Crystal, Case, Theory, Remark, Relative electronic energy of the quintet state (triplet = 0) [eV]
gaseous Co(OMe), name: methoxocobalt, r²SCAN-D4//ωB97X-D3(BJ), a ground state's spin is unsure, 0.13